Calculated properties

α-cristobalite SiO2(101) surface with 4.9 single silanol groups per nm², band of the twist of CH2 bonded to two C (mixed with the bend of CH bonded to two C and Ir; the lower in wavenumber of 2 such; one mode per cell) at the reacting site after the step O-H* + Ir(MeCp)(chd) → O-Ir(chd)* + MeCpH (chd = 1,3-cyclohexadiene), cell covering 1.6 square nanometres by rev-vdW-DF2 (remark: such values missed their lab check in r2SCAN+rVV10; the product may have lower forms) -> harmonic wavenumber 1167 cm-1